DFT results

| formula | space group | system | method | ionization potential [eV] |
|---|---|---|---|---|
| CdAt2 | R-3m | sheet, 1 layer | LAK | 5.91 |